Simulation summary

compound & space group & system & method & remark & result \\
\hline
C54 TiGe2 & Fddd & -1% biaxial strain in the (001) plane & HSE03 & without LO-TO splitting & maximum zone-center phonon frequency (no LO-TO splitting) 319 cm^-1 \\
V4ZnAlC2 & P-6m2, No. 187 & constrained to the V4AuAlC2 lattice & PBEsol & - & resistivity ρ at 300 K 43.0 μΩ·cm \\